First-principles data

Crystal, Symmetry, System, Theory, Remark, Surface energy [J/m²]
PdAuNiSn2(11-20) surface, P3m1, 8.7 Å film, DFT-r2SCAN, -, 0.91
Nb3Cr(110) surface, Fm-3m, 6.7 Å film, DFT-PBEsol, -, 2.53
MgSc2Hf(10-10) surface, R-3m, 5.5 Å film, rVV10, doubtful: it includes the strain energy of another functional's geometry, 1.39
KSnH(010) surface, P21/m, 11.4 Å film, DFT-r2SCAN, -, 0.44